Computed values

the aqueous equilibrium [Hf(HPO4)(H2O)6]²⁺ ⇌ [Hf(HPO4)(OH)(H2O)4]⁺ + H2O + H⁺, ligand, in any protonation state: phosphate
functional: ωB97M-V/SMD//B3LYP-D4 with no outer waters and a literature proton hydration energy
remark: this method missed its lab check; the method's mean absolute error on like measurements is 4.1 log units
acidity constant pK_a at 25 °C: -5.2
Δ<sub>r</sub>G° at 25 °C: -29.8 kJ mol⁻¹

Bi(C<sub>2</sub>H<sub>5</sub>O<sub>7</sub>P<sub>2</sub>)(H<sub>2</sub>O)<sub>4</sub>(aq) + H<sub>2</sub>O = Bi(C<sub>2</sub>H<sub>5</sub>O<sub>7</sub>P<sub>2</sub>)(OH)(H<sub>2</sub>O)<sub>4</sub>⁻ + H⁺, ligand, in any protonation state: 1-hydroxyethane-1,1-diphosphonate
functional: LC-ωPBE-D3(BJ)/SMD//B3LYP-D4 with no outer waters and a literature proton hydration energy
remark: the same calculation in ωB97M-V/SMD missed its lab check; the method's mean absolute error on like measurements is 4.1 log units
acidity constant pK_a at 25 °C: 6.6

ionization of [Au(C<sub>2</sub>H<sub>4</sub>NO<sub>2</sub>)(H<sub>2</sub>O)] in water to its conjugate base [Au(C<sub>2</sub>H<sub>4</sub>NO<sub>2</sub>)(OH)]⁻ and H⁺, ligand, in any protonation state: glycinate
functional: ωB97M-V/SMD//B3LYP-D4 with no outer waters and a literature proton hydration energy
remark: this method missed its lab check; the method's mean absolute error on like measurements is 4.1 log units
acidity constant pK_a at 25 °C: 4.6
Δ<sub>r</sub>G° at 25 °C: 26.1 kJ mol⁻¹

the aqueous equilibrium [Sc(C2H6O7P2)(H2O)5]⁺ ⇌ [Sc(C2H5O7P2)(H2O)4] + H2O + H⁺, ligand, in any protonation state: 1-hydroxyethane-1,1-diphosphonate
functional: ωB97M-V/C-PCM//B3LYP-D4 with no outer waters and a literature proton hydration energy
remark: the same calculation in ωB97M-V/SMD missed its lab check
acidity constant pK_a at 25 °C: -0.8

solution-phase equilibrium [Sn(C<sub>3</sub>H<sub>3</sub>O<sub>4</sub>)(H<sub>2</sub>O)<sub>3</sub>]⁺ ⇄ [Sn(C<sub>3</sub>H<sub>2</sub>O<sub>4</sub>)(H<sub>2</sub>O)<sub>2</sub>] + H⁺ + H<sub>2</sub>O (solvent: water), ligand, in any protonation state: malonate
functional: ωB97M-V/SMD//B3LYP-D4 with 12 explicit outer waters plus a DLPNO-CCSD(T) correction found without them
remark: the same calculation in ωB97M-V/SMD missed its lab check; the method's mean absolute error on like measurements is 1.9 log units
acidity constant pK_a at 25 °C: 0.9

reaction of [Y(C<sub>2</sub>H<sub>7</sub>O<sub>7</sub>P<sub>2</sub>)(H<sub>2</sub>O)<sub>6</sub>]²⁺ with H<sub>2</sub>O in water to give [Y(C<sub>2</sub>H<sub>6</sub>O<sub>7</sub>P<sub>2</sub>)(H<sub>2</sub>O)<sub>7</sub>]⁺ and H⁺, ligand, in any protonation state: 1-hydroxyethane-1,1-diphosphonate
functional: r²SCAN-D4/SMD//B3LYP-D4 with no outer waters and a literature proton hydration energy
remark: the same calculation in ωB97M-V/SMD missed its lab check; the method's mean absolute error on like measurements is 4.0 log units
acidity constant pK_a at 25 °C: -2.3

the aqueous equilibrium [As(HPO4)(OH)4]⁻ ⇌ [AsO2(HPO4)(OH)]²⁻ + H2O + H⁺, ligand, in any protonation state: phosphate
functional: ωB97M-V/SMD//B3LYP-D4 with 12 explicit outer waters
remark: this method missed its lab check; the method's mean absolute error on like measurements is 1.6 log units
acidity constant pK_a at 25 °C: -0.1
Δ<sub>r</sub>G° at 25 °C: -0.7 kJ mol⁻¹

the aqueous equilibrium [Fe(C6H4O2)(H2O)4] ⇌ [Fe(C6H4O2)(OH)(H2O)2]⁻ + H2O + H⁺, ligand, in any protonation state: catecholate
functional: LC-ωPBE-D3(BJ)/SMD//B3LYP-D4 with no outer waters and a literature proton hydration energy
remark: the same calculation in ωB97M-V/SMD missed its lab check; the method's mean absolute error on like measurements is 4.1 log units
acidity constant pK_a at 25 °C: 11.7

the aqueous equilibrium [Mn(C6H5N3)(H2O)5]²⁺ ⇌ [Mn(C6H4N3)(H2O)5]⁺ + H⁺, ligand, in any protonation state: benzotriazole
functional: r²SCAN-D4/SMD//B3LYP-D4 with no outer waters and a literature proton hydration energy
remark: the same calculation in ωB97M-V/SMD missed its lab check; the method's mean absolute error on like measurements is 4.0 log units; a structure keeps a stray imaginary mode
acidity constant pK_a at 25 °C: 5.2

solution-phase equilibrium [Ag(C<sub>2</sub>H<sub>8</sub>N<sub>2</sub>)(H<sub>2</sub>O)<sub>2</sub>]⁺ ⇄ [Ag(C<sub>2</sub>H<sub>8</sub>N<sub>2</sub>)(OH)] + H⁺ + H<sub>2</sub>O (solvent: water), ligand, in any protonation state: ethylenediamine
functional: ωB97M-V/SMD//B3LYP-D4 with 12 explicit outer waters
remark: this method missed its lab check; the method's mean absolute error on like measurements is 1.6 log units
acidity constant pK_a at 25 °C: 11.2
Δ<sub>r</sub>G° at 25 °C: 63.9 kJ mol⁻¹

ionization of [Sn(C<sub>2</sub>H<sub>3</sub>O<sub>2</sub>)(OH)<sub>3</sub>(H<sub>2</sub>O)<sub>2</sub>] in water to its conjugate base [Sn(C<sub>2</sub>H<sub>3</sub>O<sub>2</sub>)(OH)<sub>4</sub>(H<sub>2</sub>O)]⁻ and H⁺, ligand, in any protonation state: acetate
functional: ωB97M-V/C-PCM//B3LYP-D4 with no outer waters and a literature proton hydration energy
remark: the same calculation in ωB97M-V/SMD missed its lab check
acidity constant pK_a at 25 °C: 2.0

ionization of the monoanion [Mg(C<sub>2</sub>H<sub>5</sub>O<sub>7</sub>P<sub>2</sub>)(H<sub>2</sub>O)<sub>4</sub>]⁻ to the dianion [Mg(C<sub>2</sub>H<sub>4</sub>O<sub>7</sub>P<sub>2</sub>)(H<sub>2</sub>O)<sub>4</sub>]²⁻ and H⁺ in aqueous media, ligand, in any protonation state: 1-hydroxyethane-1,1-diphosphonate
functional: PBE0-D3(BJ)/SMD//B3LYP-D4 with no outer waters and a literature proton hydration energy
remark: the same calculation in ωB97M-V/SMD missed its lab check; the method's mean absolute error on like measurements is 4.1 log units
acidity constant pK_a at 25 °C: 12.2

the aqueous equilibrium [Zr(C2H5NO2)(OH)2(H2O)4]²⁺ ⇌ [Zr(C2H4NO2)(OH)2(H2O)3]⁺ + H2O + H⁺, ligand, in any protonation state: glycinate
functional: r²SCAN-D4/SMD//B3LYP-D4 with 12 explicit outer waters
remark: the same calculation in ωB97M-V/SMD missed its lab check; the method's mean absolute error on like measurements is 2.6 log units
acidity constant pK_a at 25 °C: -2.0

ionization of [TaO(C<sub>2</sub>H<sub>4</sub>NO<sub>2</sub>)<sub>2</sub>(OH)(H<sub>2</sub>O)] in water to its conjugate base [TaO(C<sub>2</sub>H<sub>4</sub>NO<sub>2</sub>)<sub>2</sub>(OH)<sub>2</sub>]⁻ and H⁺, ligand, in any protonation state: glycinate
functional: DLPNO-CCSD(T)/CBS//B3LYP-D4 plus ωB97M-V/SMD solvation with no outer waters and a literature proton hydration energy
remark: the same calculation in ωB97M-V/SMD missed its lab check; the method's mean absolute error on like measurements is 4.4 log units
acidity constant pK_a at 25 °C: 10.0

acid dissociation [Mg(C<sub>2</sub>H<sub>3</sub>O<sub>2</sub>)(H<sub>2</sub>O)<sub>5</sub>]⁺ ⇌ [Mg(C<sub>2</sub>H<sub>3</sub>O<sub>2</sub>)(OH)(H<sub>2</sub>O)<sub>4</sub>] + H⁺ in water, ligand, in any protonation state: acetate
functional: r²SCAN-D4/SMD//B3LYP-D4 with no outer waters and a literature proton hydration energy
remark: the same calculation in ωB97M-V/SMD missed its lab check; the method's mean absolute error on like measurements is 4.0 log units
acidity constant pK_a at 25 °C: 14.5

the aqueous equilibrium [Sr(C3H2O4)(H2O)7] ⇌ [Sr(C3H2O4)(OH)(H2O)5]⁻ + H2O + H⁺, ligand, in any protonation state: malonate
functional: PBE0-D3(BJ)/SMD//B3LYP-D4 with no outer waters and a literature proton hydration energy
remark: the same calculation in ωB97M-V/SMD missed its lab check; the method's mean absolute error on like measurements is 4.1 log units
acidity constant pK_a at 25 °C: 19.6

the aqueous equilibrium [Hg(HSO4)(H2O)5]⁺ ⇌ [Hg(SO4)(H2O)5] + H⁺, ligand, in any protonation state: sulfate
functional: ωB97M-V/SMD//B3LYP-D4 with 12 explicit outer waters plus a DLPNO-CCSD(T) correction found without them
remark: the same calculation in ωB97M-V/SMD missed its lab check; the method's mean absolute error on like measurements is 1.9 log units
acidity constant pK_a at 25 °C: -0.9

the aqueous equilibrium [Hg(SO4)(H2O)5] ⇌ [Hg(SO4)(OH)(H2O)2]⁻ + 2 H2O + H⁺, ligand, in any protonation state: sulfate
functional: ωB97M-V/SMD//B3LYP-D4 with 12 explicit outer waters
remark: this method missed its lab check; the method's mean absolute error on like measurements is 1.6 log units
acidity constant pK_a at 25 °C: 6.2
Δ<sub>r</sub>G° at 25 °C: 35.1 kJ mol⁻¹

[Au(C<sub>3</sub>H<sub>3</sub>O<sub>4</sub>)(H<sub>2</sub>O)<sub>3</sub>]²⁺(aq) ⇌ [Au(C<sub>3</sub>H<sub>3</sub>O<sub>4</sub>)(OH)(H<sub>2</sub>O)<sub>2</sub>]⁺(aq) + H⁺(aq), ligand, in any protonation state: malonate
functional: ωB97M-V/C-PCM//B3LYP-D4 with no outer waters and a literature proton hydration energy
remark: the same calculation in ωB97M-V/SMD missed its lab check
acidity constant pK_a at 25 °C: -21.2

acid dissociation [Ba(OH)(H<sub>2</sub>O)<sub>7</sub>]⁺ ⇌ [Ba(OH)<sub>2</sub>(H<sub>2</sub>O)<sub>6</sub>] + H⁺ in water
functional: r²SCAN-D4/SMD//B3LYP-D4 with no outer waters and a literature proton hydration energy
remark: the same calculation in ωB97M-V/SMD missed its lab check; the method's mean absolute error on like measurements is 4.0 log units
acidity constant pK_a at 25 °C: 15.5